Simulation summary

## LaPd6In6 intermetallic (space group Immm)
DFT-r2SCAN results
interband ε2 (3 eV): 9.6
interband ε2 (5 eV): 6.2

## Rh7Bi intermetallic (space group Fm-3m)
DFT-r2SCAN results
interband ε2 (3 eV): 17
interband ε2 (5 eV): 6.2

## ScHf2Ir3 (space group P4/mmm)
DFT-r2SCAN results
interband ε2 (3 eV): 14
interband ε2 (5 eV): 16

## TiNb2 intermetallic (space group C2/m)
DFT-r2SCAN results
interband ε2 (0.5 eV): 163
interband ε2 (0.75 eV): 88
interband ε2 (1 eV): 50
interband ε2 (1.25 eV): 36
interband ε2 (1.5 eV): 28
interband ε2 (2 eV): 21

## V4Fe intermetallic (space group C2/m)
DFT-r2SCAN results
interband ε2 (3 eV): 25
interband ε2 (5 eV): 9.1

## chromium nitride (CrN) (space group I41md)
DFT-r2SCAN results
interband ε2 (3 eV): 15
interband ε2 (5 eV): 11

## Gd3N2S (space group P-3m1)
DFT-r2SCAN results
interband ε2 (3 eV): 4.2
interband ε2 (5 eV): 5.5

## Ti3CrIr2 (space group Cmmm)
DFT-r2SCAN results
interband ε2 (3 eV): 19
interband ε2 (5 eV): 14

## calcium rhodium arsenide (Ca3Rh2As3) (space group Cmcm)
DFT-r2SCAN results
interband ε2 (0.5 eV): 29
interband ε2 (0.75 eV): 19
interband ε2 (1 eV): 19
interband ε2 (1.25 eV): 14
interband ε2 (1.5 eV): 15
interband ε2 (2 eV): 13

## ScZr2 intermetallic (space group C2/m)
DFT-r2SCAN results
interband ε2 (0.5 eV): 60
interband ε2 (0.75 eV): 57
interband ε2 (1 eV): 40
interband ε2 (1.25 eV): 31
interband ε2 (1.5 eV): 28
interband ε2 (2 eV): 27

## CaInGaBi (space group Pmmm)
r²SCAN+rVV10 results
interband ε2 (3 eV): 9.3
interband ε2 (5 eV): 4.7

## NiRh5Zn6 (space group Immm)
DFT-r2SCAN results
interband ε2 (0.5 eV): 35
interband ε2 (0.75 eV): 20
interband ε2 (1 eV): 15
interband ε2 (1.25 eV): 12
interband ε2 (1.5 eV): 12
interband ε2 (2 eV): 17

## Mg3MnAu4 (space group P4/mmm)
DFT-r2SCAN results
interband ε2 (0.5 eV): 80
interband ε2 (0.75 eV): 52
interband ε2 (1 eV): 32
interband ε2 (1.25 eV): 23
interband ε2 (1.5 eV): 19
interband ε2 (2 eV): 12

## barium zinc bismuth arsenide (BaZnBiAs) (space group I4/mmm)
r²SCAN+rVV10 results
interband ε2 (0.5 eV): 27
interband ε2 (0.75 eV): 12
interband ε2 (1 eV): 5.6
interband ε2 (1.25 eV): 3.5
interband ε2 (1.5 eV): 4.2
interband ε2 (2 eV): 4.7

## francium iridium chloride (FrIrCl6) (space group R-3m)
r²SCAN+rVV10 results
interband ε2 (3 eV): 0.44
interband ε2 (5 eV): 0.57

## Mn2Co2Ir2AlSi (space group P-4m2)
DFT-r2SCAN results
interband ε2 (0.5 eV): 30
interband ε2 (0.75 eV): 26
interband ε2 (1 eV): 16
interband ε2 (1.25 eV): 13
interband ε2 (1.5 eV): 12
interband ε2 (2 eV): 15

## barium aluminum antimonide (Ba4AlSb4) (space group P42/nmc)
r²SCAN+rVV10 results
interband ε2 (0.5 eV): 13
interband ε2 (0.75 eV): 4.1
interband ε2 (1 eV): 2.3
interband ε2 (1.25 eV): 2.8
interband ε2 (1.5 eV): 4.2
interband ε2 (2 eV): 5.1

## gallium titanium nitride (Ga2Ti5N3) (space group R-3m)
DFT-r2SCAN results
interband ε2 (0.5 eV): 60
interband ε2 (0.75 eV): 45
interband ε2 (1 eV): 36
interband ε2 (1.25 eV): 35
interband ε2 (1.5 eV): 32
interband ε2 (2 eV): 22

## Pd8Zn3P2 (space group Cmmm)
DFT-r2SCAN results
interband ε2 (3 eV): 12
interband ε2 (5 eV): 5.6

## palladium aluminum telluride (Pd8AlTe2) (space group C2/m)
DFT-r2SCAN results
interband ε2 (3 eV): 10
interband ε2 (5 eV): 6.2

## Mg2Ni5GeB2 (space group P4/mbm)
DFT-r2SCAN results
interband ε2 (0.5 eV): 64
interband ε2 (0.75 eV): 39
interband ε2 (1 eV): 38
interband ε2 (1.25 eV): 25
interband ε2 (1.5 eV): 18
interband ε2 (2 eV): 16

## Sc2SbTe (space group P63/mmc)
r²SCAN+rVV10 results
interband ε2 (3 eV): 9.3
interband ε2 (5 eV): 9.0

## La2Au3GaGe4 (space group P-4m2)
DFT-r2SCAN results
interband ε2 (3 eV): 15
interband ε2 (5 eV): 6.4

## SrCa2Cu2 intermetallic (space group P4/mbm)
DFT-r2SCAN results
interband ε2 (0.5 eV): 76
interband ε2 (0.75 eV): 45
interband ε2 (1 eV): 33
interband ε2 (1.25 eV): 24
interband ε2 (1.5 eV): 18
interband ε2 (2 eV): 9.1